DFT results

Crystal  Case  Functional  Remark  Maximum total electron ionization cross section σ_max [Å²]  Electron energy E_max at peak ionization cross section [eV]
gaseous BH3(CO)  name: carbonyltrihydridoboron  binary-encounter-Bethe (BEB) theory on Hartree-Fock orbitals with an ωB97M-V threshold  not checked against measurements  5.61  78
gaseous NbO(OH)  name: hydroxooxoniobium  binary-encounter-Bethe (BEB) theory on Hartree-Fock orbitals with an ωB97M-V threshold  not checked against measurements; Hartree-Fock's electronic state may differ from DFT's  7.84  82
gaseous Zn(NHtBu)2  name: bis(tert-butylamido)zinc  binary-encounter-Bethe (BEB) theory on Hartree-Fock orbitals with an ωB97M-V threshold  not checked against measurements  28.2  78
gaseous HfMe(OMe)  name: methoxo(methyl)hafnium  binary-encounter-Bethe (BEB) theory on Hartree-Fock orbitals with an ωB97M-V threshold  not checked against measurements; Hartree-Fock's electronic state may differ from DFT's  12.8  66